PBEsol run on Cd3Sc, thin film exposing the (0001) face, thickness of about 10 Å, with substitution of the outermost Cd by Ag finished: work function = 3.9 eV
r2SCAN+D3(BJ)-ATM run on Cd2Zn2S3Se (P3m1), neutral S vacancy (next to 4 Cd), 32-atom cell, from the pure elements (remark: doubtful: it includes the strain energy of another functional's geometry) finished: formation energy = 3.2 eV
PBE run on half-Heusler MgAuSn (F-43m) finished: density of states within about 0.4 eV of the Fermi level = 0.355 states/eV per atom
PBEsol run on Sn2GeSi9 (P31m) finished: bulk modulus = 78 GPa
PW91 run on NbMoAs2 (P21/m) (remark: doubtful: it includes the strain energy of another functional's geometry) finished: formation energy = -0.4 eV/atom
PBEsol run on CaSSrTe(11-20) surface (R3m, no. 160), t_film = 11.0 Å finished: electron affinity = 2.7 eV
r2SCAN+rVV10 run on chromium(III) oxychloride (CrOCl) (Pmmn, no. 59), 2D sheet, layer count 1 finished: electron affinity = 4.9 eV
LDA run on orthorhombic InS (Pnnm), (010) surface, 16.0 Å film finished: work function = 4.5 eV
WC run on hafnium silicate (HfSiO4) (F-43m, no. 216) finished: calculated widest gap near the Fermi level = 5.019 eV, calculated gap between filled and empty levels = 5.019 eV [measured: HfSiO4 (amorphous): band gap 6.0 eV]
SevenNet-l3i5 (machine-learned potential) run on GeO4Ru(010) surface (Cmmm, no. 65), t_film = 9.5 Å finished: surface energy = 1.2 J/m2
PBE run on HfN2Ta(11-20) surface (P-6m2, no. 187), t_film = 9.1 Å finished: mean distance to the nearest neighbour = 2.142 Å, distance between the film's outermost nuclei = 7.631 Å, shortest distance between two atoms = 2.019 Å
EAM (force field) run on MoNi (P4/nmm, no. 129) (remark: doubtful: it relaxed to a cell whose proportions differ from the given one's by over 8%) finished: volume = 14 Å³/atom
PBEsol run on Bi2P2STe2 (P2/m, no. 10) finished: density = 7.243 g/cm³, mean distance to the nearest neighbour = 2.669 Å, lattice constant a = 6.627 Å, lattice constant b = 3.966 Å, lattice constant c = 13.73 Å, β of the conventional cell = 102.8 °
PBE run on ordered Ga0.5Al0.5N(11-20) surface (P3m1, no. 156), t_film = 9.4 Å (remark: doubtful: the cell isn't fully relaxed) finished: calculated smallest direct gap = 2.205 eV
r2SCAN+D3(BJ) run on MoS4Ti (P-6m2, no. 187), P(S) defect (next to 3 Mo), 1-in-16 replacement finished: density of states within about 0.4 eV of the Fermi level = 0.324 states/eV per atom
PET-OMAD-S (machine-learned potential) run on Ag3Cl5Na2(010) surface (C2/m, no. 12), t_film = 5.9 Å finished: surface energy = 0.3 J/m2